HSE06 gives MgGa2N2 (space group P63/mmc) a net spin moment of 0.00 μB/atom.
anisotropic Eliashberg theory in r2SCAN gives NiSb3 (space group Im-3) a Tc within anisotropic Migdal-Eliashberg theory at the r2SCAN level of 0.5 K.